Calculated properties

When H_i near the a-ZrO2/a-Al2O3 interface (on the a-Al2O3 side, 4.7 Å from interface 2, bonds: 1 O at charge +1, 2 Al at charge -1) is calculated with HSE06 (remark: one site in one model; a metastable level; this method missed its lab check), the 0/-1 CTL referenced to the VBM of amorphous ZrO2 is 2.22 eV, the thermodynamic transition level (0/-1), energy below the conduction band minimum of amorphous ZrO2 is 2.84 eV, the 0/-1 CTL referenced to the VBM of amorphous Al2O3 is 1.98 eV and the thermodynamic transition level (0/-1), energy below the conduction band minimum of amorphous Al2O3 is 3.45 eV.